Calculated properties

crystal & system & method & remark & system potential energy measured from that of the unperturbed target and the free projectile [eV] \\
\hline
rearranged form of bare β-Si3N4(0001) & one impact of a neutral 25 eV Cl atom, incident along the normal, aimed at a point 0.1 Å from the highest Si atom, on a line that passes 0.10 Å from Si 0.6 Å below the top and 1.66 Å from N at the top, slab at 0 K, at the moment of the greatest force on the projectile & PBEsol on r2SCAN geometries & not checked against measurements; one trajectory, not a mean & 13.35 \\
fluorinated (-111) surface of monoclinic HfO2, carrying 18.3 F per nm², after 4.6 exchanges per nm², each of an O for 2 F & one impact of a neutral 50 eV Ar atom, incident along the normal, aimed at a point 0.1 Å from the highest Hf atom, on a line that passes 1.35 Å from F 1.2 Å above the top and 1.67 Å from F 1.0 Å above the top, slab at 0 K, at the moment of the greatest force on the projectile & r2SCAN+rVV10 on r2SCAN geometries & not checked against measurements; one trajectory, not a mean & 33.87 \\
H-Si(111) with one Si-H bond on each topmost Si atom & one impact of a neutral 50 eV Ar atom, incident along the normal, aimed at a point 0.1 Å from the highest Si atom, on a line that passes 0.10 Å from H 1.5 Å above the top and 0.10 Å from Si at the top, slab at 0 K, at the moment of the greatest force on the projectile & PBEsol on r2SCAN geometries & not checked against measurements; one trajectory, not a mean & 12.24 \\